First-principles data

At the PBEsol level, Cd2HfTiO6 (R3) (-1.5% uniaxial strain along [0001]) shows a calculated E_g of 3.06 eV.

According to WC, Ba2PdNiSb2 (P-6m2) has a calculated E_g of 0.00 eV.